## zirconium chromium nitride Zr₃CrN₄ in Pm3̄m, cubic, on the lattice of HfZr3N4
PBE results
magnetic moment: 0.41 μB/atom

## magnesite (MgCO3) in R-3c, +1.5% biaxial strain in the (11-20) plane
MACE-MPA-0 (machine-learned potential) results
E(ε) − E(0): 2.750 meV atom⁻¹
average of the two in-plane principal stresses (tension taken as positive): 2.916 GPa

## GeSi₂ in P3m1, trigonal, -0.8% biaxial strain in the (11-20) plane
PBEsol results
out-of-plane strain normal to (112̄0): 0.412 %

## hcp Cu
PBE results
DOS within ~0.2 eV of E_F: 0.332 states/eV per atom